DFT results

Formula; Case; Functional; Remark; Result
reaction Ir(cyclo[CCH2CH2CHCHCH2CH2CH])* → Ir* + cyclo[CCH2CH2CHCHCH2CH2CH]* on Si-terminated IrSi(011) (axes b < a < c); -; RPBE//rev-vdW-DF2; this method puts whole depositions too far uphill; ΔE_rxn (species adsorbed separately) 1.76 eV
α-Al2O3 (0001) (hydroxylated, bridging OH: 15.3 nm⁻²); "O atom (in Cl2HHfO; bonded to H and Hf; accepting an H bond from O) of the adsorbed product of the step O-HfCl3* + H2O → O-HfCl2(OH)* + HCl (earlier: HfCl4 binds at O-H and loses Cl as HCl), adsorption density 0.73 nm⁻²"; HSE06 ΔSCF on r2SCAN+rVV10 geometries; "its lab check passed, but had no case like this; the product may have lower forms"; "binding energy E_b of the oxygen 1s level with respect to the vacuum level of the surface without adsorbates (calibrated to one measured line) 535.75 eV; binding energy offset of the oxygen 1s photoemission peak from the substrate's own peak 1.59 eV"